GaIn₂Sb₃ (P3m1, trigonal), neutral vacancy on the In sublattice (site 2 of 2), relative to the pure elements, supercell of 24 atoms / PBE+D3(BJ) (remark: doubtful: it includes the strain energy of another functional's geometry) / formation enthalpy 2.16 eV
TiWAl6 (C2/m), neutral Ti-on-Al antisite (next to 8 Al, 2 Ti and 2 W), 24-atom cell, from the pure elements / AM05 (remark: doubtful: it includes the strain energy of another functional's geometry) / formation enthalpy 0.01 eV
Al₃Ga₂In₃N₈ (P3m1, trigonal), neutral Al-on-Ga antisite defect (site 2 of 2), relative to the pure elements, supercell of 48 atoms / DFT-PBEsol / formation enthalpy -1.70 eV
Al₄NiCoRh₂ (P4/mmm, tetragonal), neutral Al-on-Co antisite defect, relative to the pure elements, supercell of 32 atoms / PET-OMat-S (machine-learned potential) / formation enthalpy 1.40 eV
Ti2VCN2 (P3m1), neutral N vacancy (next to 3 Ti and 3 V), 24-atom cell, from the pure elements / DFT-PBEsol / formation enthalpy 1.89 eV
SnPb4S3Te2 (Cm), neutral Pb vacancy (site 2 of 4), 30-atom cell, from the pure elements / MACE-MPA-0 (machine-learned potential) (remark: doubtful: it includes the strain energy of another functional's geometry) / formation enthalpy 0.93 eV
lacunar spinel Nb₄GaSe₈, neutral vacancy on the Nb sublattice, relative to the pure elements, supercell of 26 atoms / DFT (LDA) (remark: doubtful: it includes the strain energy of another functional's geometry) / formation enthalpy 3.07 eV
AlGa₅N₆ (P3m1, trigonal), neutral Cu interstitial defect, relative to the pure elements, supercell of 48 atoms / MACE-MPA-0 (machine-learned potential) / formation enthalpy 4.35 eV
alpha-GeTe (R3m, rhombohedral), neutral vacancy on the Te sublattice, +1% biaxial (0001) strain, 32-atom supercell, Te-rich conditions / DFT-PBE (remark: doubtful: it includes the strain energy of another functional's geometry) / formation enthalpy 1.88 eV
HfTi₂CN₂ (Imm2, orthorhombic), neutral vacancy on the N sublattice (site 2 of 2), relative to the pure elements, supercell of 30 atoms / DFT-PBEsol / formation enthalpy 2.78 eV
cubic AlSb, neutral vacancy on the Sb sublattice, supercell of 32 atoms, under antimony-rich conditions / DFT-r2SCAN (remark: doubtful: it includes the strain energy of another functional's geometry) / formation enthalpy 4.46 eV
LiAsSe₂ (C2/m, monoclinic), neutral Se-on-As antisite defect, relative to the pure elements, supercell of 32 atoms / DFT-r2SCAN / formation enthalpy 0.93 eV
Sn2SO3 (R-3m), neutral Sn interstitial, 24-atom cell, from the pure elements / SevenNet-0 (machine-learned potential) / formation enthalpy 0.92 eV
ordered Ta₀.₅Nb₀.₅Co₂ (F4̄3m, cubic), neutral Ta-on-Co antisite defect, relative to the pure elements, supercell of 24 atoms / DFT-PBEsol / formation enthalpy 0.76 eV
1T-HfSe₂, neutral vacancy on the Se sublattice, +0.8% biaxial (0001) strain, 27-atom supercell, Hf-rich conditions / MACE-MPA-0+D3(BJ) (machine-learned potential) / formation enthalpy 0.80 eV
D019 ZrNi3 (P63/mmc), neutral Ni vacancy, 24-atom cell, Ni-rich / MACE-MPA-0 (machine-learned potential) / formation enthalpy 1.45 eV